DFT results

With r2SCAN+rVV10, we obtain for a configurationally random alloy of CuAl0.5Ga0.5Te2 [I-42d, No. 122] an E_mix of 0.5 meV atom⁻¹, an Ω (regular solution model) of 0.008 eV per shared site, a crystal density of 5.65 g/cc and a V/V_Vegard − 1 of 0.0 %.